Crystal  Symmetry  System  Theory  Remark  Vacuum work function [eV]
(100) CaRhSi surface  P4/nmm, No. 129  t_film = 10.2 Å  rev-vdW-DF2  -  3.5
(010) Y₇Pd₂S₂ surface  Imm2, No. 44  t_film = 22.3 Å  r2SCAN+SOC  -  3.6
Hf₂TiSe₄Te₂  Cm, No. 8  2D sheet, 1-layer-thick film  r2SCAN+rVV10  -  5.1
(010) CoCu₃ surface  C2/m, No. 12  t_film = 4.9 Å  WC  -  4.2
NiSeS  R3̄m, No. 166  2D sheet, 2 layers thick  HSE06+D3(BJ)  -  5.0
(001) La₂NiS surface  Cmcm, No. 63  t_film = 8.2 Å  DFT (r2SCAN)  -  2.6
(001) IrSb₂ surface  P2₁/c, No. 14  t_film = 9.1 Å  N12-SX  doubtful  4.4
(100) LaZnAl surface  Pnma, No. 62  t_film = 11.5 Å  hybrid DFT (HSE06)  -  4.1